| Formula | Symmetry | Case | Method | Result |
|---|---|---|---|---|
| Al4In3AsSb6 | R3m | V(In)^0 (next to 1 As and 3 Sb), cell size N_atoms = 42 | PBEsol0 | calculated gap between filled and empty levels 0.000 eV |
| Al2Ga5As4Sb3 | Cm | S(As) (site 4 of 4), substituted fraction x = 1/12 | r2SCAN+D3(BJ)-ATM | calculated gap between filled and empty levels 0.000 eV |
| NiUO4 | Imma | Ni(U)^0, cell size N_atoms = 24 | HSE06 | calculated gap between filled and empty levels 0.000 eV; net spin moment of the cell 6 μB; largest spin moment on one atom 1.434 μB |
| In5Ga2P7 | R3m | Ru substituting for Ga (site 2 of 2), 1 in 6 | r2SCAN+D3(BJ) | calculated gap between filled and empty levels 0.000 eV |